[r²SCAN+rVV10] HF-modified hydroxylated α-cristobalite SiO2(101), starting from 4.9 single silanols per nm² and adsorbing 0.6 HF per nm², reaction HF(g) → HF(surface, split or whole), A = 1.63 nm² per surface cell (remark: not checked against measurements): ΔEr averaged over coverage from 0 to this value = -1.04 eV
[RPBE ΔSCF on r²SCAN+rVV10 geometries] bare W(110), C atom (bonded to O and 2 C, and to W of the surface; one of 2 alike) of intact adsorbed hexafluoroacetylacetone (enol), coverage 0.88 per nm² (remark: not checked against measurements): core-level C 1s binding-energy shift (relative to C bonded to O and 2 C in gaseous Hhfac, 1.23, 1.43 and 1.54 Å from its heavy neighbours, after adding the adsorbate-free surface's work function) = -3.85 eV
[r²SCAN with half a core hole] InGaZnO4 (amorphous), O atom (of a hydroxyl; neighbours Zn at 1.99 Å (which has 5 O), Ga at 2.01 Å (5 O), Zn at 2.25 Å (4 O); H at 0.989 Å; 0.99 Å from the defect) at interstitial H (charge +1; as a hydroxyl; nearest metals Ga at 2.5 Å, Zn at 2.5 Å, Zn at 2.7 Å, Ga at 2.7 Å and Ga at 2.8 Å), 1 eV smearing, energy calibration from the experimental ZnO peak position (remark: not checked against measurements; a learned potential made the glass; includes a lasting rearrangement of the glass): O K-edge σ_abs at peak 1 of 2 = 0.80 Mb, O K-edge XANES peak height (absolute cross section, 2nd of 2 peaks) = 1.72 Mb
[r²SCAN ΔSCF on r²SCAN+rVV10 geometries] (OH + H)/Si(100)-(2×1) (one pair per dimer, all OH on one side of the row), C atom (in C3H7O; bonded to 3 H and C; one of 2 alike) of reacted acetone (turned into C3H7O (with H from the slab, on Si)), adsorbed at an areal density of 0.85/nm² (remark: not checked against measurements; other products may be lower): core-level C 1s binding-energy shift (relative to C bonded to 3 H and C in gaseous acetone) = -2.05 eV, initial-state part of the C 1s shift (relative to C bonded to 3 H and C in gaseous acetone) = -0.44 eV, final-state (screening) part of the C 1s shift (relative to C bonded to 3 H and C in gaseous acetone) = -1.61 eV